First-principles data

compound & symmetry & case & theory & remark & ω$_{max}$(Γ) [cm^-1] \\
\hline
ZrMo$_{2}$NbN$_{4}$ & P4/mmm & - & SevenNet-0 (machine-learned potential) & without LO-TO splitting & 426 \\
ordered SnS$_{0.4}$Te$_{0.6}$ & Cm & -2% (001) biaxial strain & r2SCAN & without LO-TO splitting & 221 \\